Calculated properties

Compound; System; Method; Remark; Activation energy (E_a) relative to the adsorbed reactant state [eV]
the reaction Mo(CH2CHCH2)Cp(CO)2* → Mo(CH2CCH2)Cp(CO)2* + H* on Mo(321) precovered with 10.8 O per nm²; 1.67 nm² cell; rev-vdW-DF2; "this method missed its lab check on clean surfaces' barriers; an adsorbed state may be short-lived; it may split as it lands"; 1.24
surface reaction cyclo[C(O)CCH₂CHCCCH₂CH₂](ads) → cyclo[C(O)CCHCHCCCH₂CH₂](ads) + H(ads) on Ir(100); -; r2SCAN+rVV10//rev-vdW-DF2; the same calculation in rev-vdW-DF2 missed its lab check; 0.66
the reaction Ru(CH3C(CH2)CC(CH2)CH3)(dmpd)* → Ru(dmpd)* + CH3C(CH2)CC(CH2)CH3* on Ru(10-11); dmpd: 2,4-dimethylpentadienyl; rev-vdW-DF2; "this method missed its lab check; close to its periodic image, so may depend on the cell's size"; 0.58
ligand dissociation step on Rh(100) (SiH₂OC(CF₃)(CHC(CF₃)(O))* → hfac* + SiH₂*); hfac: hexafluoroacetylacetonate; optB88-vdW//rev-vdW-DF2; "the same calculation in rev-vdW-DF2 missed its lab check; the saddle is mainly another motion than the bond's breaking; a reactant or product has no intact minimum; further bonds break past the saddle"; 0.04